Computed values

HfO$_{2}$(001) (monoclinic, clean surface), surface Hf atom (bonded to 6 O; 0.8 Å below the adsorbate-free surface's top heavy atom) beside intact adsorbed AlMe2Cl, surface coverage 0.95 nm⁻² / r2SCAN on r2SCAN+rVV10 geometries (remark: the surface is metastable, as it has a lower form; a bond of the surface opens) / Bader charge of Hf (ground state) 2.66 e / Bader charge of Hf (with the core hole, counting its charge) 2.79 e
shorted MFM stack of RhAl(110)/o-ZrO$_{2}$(001) (Pca21)/RhAl(110), 8 cation planes thick, CsCl-type RhAl strained to fit the film, abrupt single-domain model, polarization counted from cubic fluorite, polarized from bottom to top, with one O moved from the film's outermost layer into the electrode at the top interface, one per 80 Å², neutral cell, planes counted from the interface that the polarization points away from / r2SCAN+rVV10 (remark: not checked against measurements; an electrode reconstructed; the defect may be spread over several sites) / out-of-plane polar cation-anion offset in cation plane 2 0.30 Å / out-of-plane polar cation-anion offset in cation plane 3 0.31 Å / out-of-plane polar cation-anion offset in cation plane 4 0.31 Å / out-of-plane polar cation-anion offset in cation plane 5 0.32 Å / out-of-plane polar cation-anion offset in cation plane 6 0.32 Å / out-of-plane polar cation-anion offset in cation plane 7 0.33 Å
SiO$_{2}$/Al$_{0.25}$Ga$_{0.75}$N stack with interfaces on the polar Al$_{0.25}$Ga$_{0.75}$N faces, Al atom (bonded to 4 N at 1.89 to 1.92 Å; 5.6 Å from the defect's centre; 3.9 Å into the Al0.25Ga0.75N from the interface at the N face (000-1) of Al0.25Ga0.75N) at interstitial H (charge +1; 5.1 Å into the Al0.25Ga0.75N from the interface at the N face (000-1) of Al0.25Ga0.75N) in a stack / HSE06 (remark: one small model of the interface) / intrinsic-atomic-orbital (IAO) charge of Al (ground state) 1.08 e
aqueous-phase Si-O bond-breaking reaction between the HF$_{2}$⁻ anion and Si(OH)$_{3}$-OH, 6 additional explicit water molecules, 1 M etchant, associative mechanism / PBE0-D3(BJ)/SMD//B3LYP-D4 (remark: this method missed its lab check) / Gibbs energy barrier at 25 °C (largest rise from the reactants or any minimum reached first) 50.8 kJ/mol / log10 of the Eyring rate per bond in s⁻¹ (25 °C, 1 mol/L of etchant) 3.9
HfZrO$_{4}$ (Pc, No. 7), complex of an Al-on-Zr substitution and a Ti-on-Hf substitution, polar orthorhombic phase, Hf and Zr in alternate (001) planes, charge 0, spin 1/2, about C1 symmetry, nucleus: O with 1 Al at 1.97 Å, 1 Hf at 2.31 Å and 1 Zr at 2.46 Å, with the most spin / DD-PBE0 on HSE06 geometries (remark: a lower, rearranged state exists) / isotropic ¹⁷O hyperfine coupling a -47.1 MHz / axial ¹⁷O hyperfine coupling b (A∥ = a + 2b) -123 MHz / quadrupole coupling eQVzz/h of ¹⁷O -13.2 MHz / net spin on the atom (in its Voronoi cell) 0.820 electrons
(0001)-oriented α-Al$_{2}$O$_{3}$ with its surface hydroxylated to 15.3 bridging OH per nm², surface O atom (bonded to H and 2 Al, and to W of the adsorbate; 0.1 Å above the adsorbate-free surface's top heavy atom) beside the adsorbed product of the step O-H* + O-WCl4* → (O)2WCl3* + HCl (earlier: WCl5 binds at O-H and loses Cl as HCl), surface coverage 0.73 nm⁻² / r2SCAN ΔSCF on r2SCAN+rVV10 geometries (remark: its lab check passed, but had no case like this; the product may have lower forms) / core-level O 1s binding energy (from the vacuum level of the adsorbate-free surface, calibrated to one measured line) 536.56 eV / core-level O 1s binding-energy shift (relative to the substrate's own line) 2.32 eV / initial-state part of the O 1s shift (relative to the substrate's own line) 2.04 eV / final-state (screening) part of the O 1s shift (relative to the substrate's own line) 0.28 eV
cubic SrTiO$_{3}$ (Pm-3m) containing 1.0×10²¹ cm⁻³ substitutional Ta on Ti sites (6.25% site fraction), neutral dopants in a periodic supercell, undoped r2SCAN lattice parameters, without SOC / TASK on r2SCAN geometries (remark: the same calculation in HSE06 missed its lab check; forms that distort the whole host were lower) / Fermi level above the valence band edge 2.996 eV / optical effective mass of the electrons 0.751 m_e / unscreened plasma energy 1.39 eV
cubic HfC (Fm$\bar{3}$m, No. 225), Mo interstitial migration / HSE06 on r2SCAN geometries (remark: not checked against measurements; a hybrid on so coarse a k-mesh is unreliable in a metal) / migration barrier (in all three dimensions) 1.22 eV
gaseous ZrH2Cl, name: chlorodihydridozirconium / G0W0@ωB97X-D3(BJ)//ωB97X-D3(BJ) (remark: not checked against measurements; a structure keeps a stray imaginary mode) / binding energy of occupied level 1 (counted from the highest, with levels of like energy grouped) 7.9 eV / binding energy of occupied level 2 (counted from the highest, with levels of like energy grouped) 10.6 eV / binding energy of occupied level 3 (counted from the highest, with levels of like energy grouped) 11.3 eV / binding energy of occupied level 4 (counted from the highest, with levels of like energy grouped) 12.3 eV / binding energy of occupied level 5 (counted from the highest, with levels of like energy grouped) 13.1 eV / binding energy of occupied level 6 (counted from the highest, with levels of like energy grouped) 24.5 eV
Zr(NEtMe)4 adsorbed on hydroxylated bixbyite In2O3(111), with 3.4 bridging OH per nm², coverage 0.56 per nm², intact / r2SCAN+rVV10 (remark: not checked against measurements; at best metastable, as a reacted form is lower in r2SCAN+rVV10; a bond of the surface opens) / adsorption energy (negative if bound) -1.87 eV
Al (Fm-3m), Co migration by the vacancy mechanism, on Al's site, paired with a vacancy of Al / PBEsol on r2SCAN geometries (remark: the same calculation in r2SCAN missed its lab check on differences between solutes) / activation energy of diffusion with equilibrium vacancies 2.10 eV / activation energy of diffusion at a fixed vacancy concentration 1.41 eV
β-Si$_{3}$N$_{4}$, Cd-on-Si substitution, charge state -2, free-carrier scattering neglected, defect concentration 1 × 10²⁰ cm⁻³, directionally averaged / HSE06 (partly with r2SCAN force constants) + T-matrix and Boltzmann transport (remark: the same calculation in r2SCAN missed its lab check on dopants that give free carriers; the defect's scattering is probably a little low; this method makes the pure crystal's conductivity far too high) / lattice thermal conductivity at 200 K 68.4 W/(m K) / lattice thermal conductivity at 400 K 46.0 W/(m K) / lattice thermal conductivity at 600 K 35.8 W/(m K)
TiN(111) with a complete NH monolayer at the would-be N positions, surface Ti atom (bonded to 5 N, and to N of the adsorbate; 1.1 Å below the adsorbate-free surface's top heavy atom; one of 2 alike) beside adsorbed atomic N, surface coverage 1.08 nm⁻² / RPBE ΔSCF on r2SCAN+rVV10 geometries (remark: its lab check passed, but had no case like this; an idealized termination; a bond of the surface opens) / core-level Ti 2p3/2 binding-energy shift (relative to the substrate's own line) -0.03 eV
Si on Zr's site in amorphous Ru50Zr50, mean over sites / PBEsol on r2SCAN geometries (remark: the same calculation in r2SCAN missed its lab check; a learned potential made the glass; only 1 site gave a value; sites were chosen for an easy hop of the host's atom) / activation energy of the vacancy hop relative to Zr's own (barrier difference less binding) -0.13 eV
Os (P63/mmc), free-standing 1.08 nm thick (0001) film, 5 atomic layers, with 7.7 O atoms/nm² adsorbed in an ordered layer on the top face / RPBE on rescaled r2SCAN geometries (remark: this method missed its lab check on elements' work functions) / work function (mean of the top and bottom faces) 5.29 eV
In-Ga-Zn oxide (amorphous, 2:3:1 metal atomic ratio), O atom (bonded to 2 In and 2 Ga at 1.93 to 2.26 Å), undefected host, quenched structure no. 5 / r²SCAN (remark: such values missed their lab check; a learned potential made the glass) / quadrupole coupling C_Q of ¹⁷O 2.41 MHz / field-gradient asymmetry η 0.87
elementary step AlI$_{3}$* → AlI$_{2}$* + I* on the Al termination of Al$_{3}$Ta(110) at 7.2 nm⁻² Br precoverage, periodic surface cell of 1.4 square nanometres / harmonic transition-state theory on rev-vdW-DF2 (remark: this method missed its lab check on clean surfaces' barriers; the surface itself rearranges; the layer rearranges into a lower form than its reference; an adsorbed state may be short-lived; the layer has a lower arrangement that the search missed; counts from the reactant's rearranged layer; may include a further rebuilding of the surface; may be too fast, as any rise to the separated fragments isn't counted) / log10 of the forward rate constant in s⁻¹ (200 °C) 3.8 / log10 of the forward rate constant in s⁻¹ (300 °C) 5.3 / log10 of the forward rate constant in s⁻¹ (400 °C) 6.3
diamond cubic Si, complex of a substitutional Te impurity and a vacancy, charge 0, spin 1, about C3v symmetry, nucleus: Si with 3 Si at 2.35 to 2.37 Å, with the most spin, mean of 3 alike / PBEsol on HSE06 geometries (remark: the ground state is unsure; the isotropic part lacks core polarization) / isotropic ²⁹Si hyperfine coupling a -169 MHz / axial ²⁹Si hyperfine coupling b (A∥ = a + 2b) -14.2 MHz
reaction Ru(Me-amd)2(CO)2* → Ru(CH3NC(CH3)NCH2)(Me-amd)(CO)2* + H* on Ru(0001) precovered with 5.0 CH3 per nm², 1.59 nm² cell, Me-amd: N,N'-dimethylacetamidinate / RPBE//rev-vdW-DF2 (remark: any barrier to entering the layer is left out) / energy of the transition state relative to the gas-phase reactant 2.24 eV
wurtzite GaN (P63mc), Ge on Ga's site next to interstitial N, net spin 1 μB at charge +1 and 0 μB at charge 0 / DD-r2SCAN / mass-weighted displacement ΔQ between the charge states (+1/0) 2.09 amu^½ Å / largest displacement of an atom between the charge states (+1/0) 0.22 Å
HfS$_{2}$:Br (space group P-3m1) with Br substituting 5.56% of S, [Br_S] = 1.7×10²¹ cm⁻³, layered bulk, neutral dopants in a periodic supercell, undoped r2SCAN+rVV10 lattice parameters, without SOC / r2SCAN on r2SCAN+rVV10 geometries (remark: not checked against measurements) / Fermi level above the conduction band edge (undoped host with as many electrons in jellium) 0.185 eV
zinc blende CdTe (F$\bar{4}$3m, No. 216), complex of a Te vacancy and a H interstitial, charge -1, C2v symmetry, local vibrational mode: the 3rd highest of 3, a bend or wag of H across its bonds to Cd and Cd / HSE06 at r2SCAN's lattice (remark: the cell may be too small) / harmonic wavenumber (64-site cell, one k-point) 466 cm-1
rutile TiO2 with 1 Mg for Ti and 1 W for Ti in 16 formula units, lowest arrangement found, stress-free, space group Fmm2 / DD-PBE0 on r2SCAN+rVV10 geometries (remark: not checked against measurements) / calculated band gap 3.13 eV
cubic CoSi$_{2}$ (Fm$\bar{3}$m, No. 225), Fe interstitial migration / PBEsol on r2SCAN geometries / magnetic moment of Fe (at the transition state) 1.10 μB
α-quartz SiO2 (P3221), interstitial F, net spin 1 μB at charge 0 and 0 μB at charge -1 / DD-r2SCAN / transition level above valence band (0/-1) 3.90 eV / transition level below conduction band (0/-1) 6.68 eV
vacancy-compensated Eu-doped Pca2₁ HfO$_{2}$, Eu on 18.8% of cation sites and vacancies on 4.69% of O sites, zero pressure, one Hf$_{26}$Eu$_{6}$O$_{61}$ SQS / r2SCAN+rVV10 (remark: the polar phase is strongly distorted; a more distorted form of the stress-free polar phase is lower) / effective coordination number of Eu 6.7 / mean bond length of Eu 2.322 Å / effective coordination number of Hf 6.4 / mean bond length of Hf 2.123 Å / effective coordination number of O 3.3 / mean bond length of O 2.146 Å
O diffusion along the Σ9 (221)[1-10] symmetric tilt grain boundary in bcc Mo / PBEsol (remark: the same calculation in r2SCAN missed its lab check) / segregation energy from its most stable site in bulk Mo (negative if bound) -2.80 eV
Si(CH$_{3}$)F$_{2}$–OSiH$_{3}$ + F⁻(aq) (Si–O cleavage, low-k OSG cluster model), 3 additional explicit water molecules, 1 M etchant, associative mechanism / DLPNO-CCSD(T)/CBS//B3LYP-D4 plus ωB97M-V/SMD solvation (remark: this method missed its lab check; no saddle was found, so a constrained structure stands in for it) / Gibbs energy of the second transition state relative to the separated reactants (Si-O breaks, 25 °C) 76.8 kJ/mol
hexagonal InN (P6$_{3}$mc, No. 186), WZ, [2$\bar{1}$$\bar{1}$0] tension, other σ$_{ij}$ = 0 / r²SCAN (remark: not checked against measurements) / engineering tensile strain at the peak stress 18.7 %
zinc blende GaSb, Cl-on-Sb substitution, charge state +2, free-carrier scattering neglected / r2SCAN + T-matrix and Boltzmann transport (remark: this method missed its lab check on dopants that give free carriers; the defect's scattering is probably a little low; rough, as an atom is too loosely held to be harmonic) / lattice thermal conductivity at 300 K (1e17 defects/cm³) 35.3 W/(m K) / lattice thermal conductivity at 300 K (1e18 defects/cm³) 30.5 W/(m K) / lattice thermal conductivity at 300 K (1e19 defects/cm³) 20.3 W/(m K) / lattice thermal conductivity at 300 K (1e20 defects/cm³) 9.02 W/(m K) / lattice thermal conductivity at 300 K (1e21 defects/cm³) 2.72 W/(m K)
N diffusion in bulk hcp Ti / r²SCAN (remark: this method missed its lab check) / activation energy including any defect formation 2.50 eV
Pd in place of one Si atom 0.6 Å below the Si-terminated hexagonal MoSi2(10-11) surface / r2SCAN+rVV10 on rescaled rev-vdW-DF2 geometries (remark: the same calculation in rev-vdW-DF2 missed its lab check on pure metals) / substitution energy (Pd taken from solid Pd, Si returned to solid Si) 0.44 eV / segregation energy (from the like site 4.5 Å deep, negative if this site is favored) -1.09 eV